Calculated properties

Crystal; Symmetry; Theory; Orbital-resolved DOS at EF for Ni 3d (eV⁻¹ per Ni atom); Orbital-resolved DOS at EF for Zr 4d (eV⁻¹ per Zr atom); Orbital-resolved DOS at EF for S 3p (eV⁻¹ per S atom)
NiZr2S4; Fd-3m; r²SCAN; 0.69; 0.25; 0.070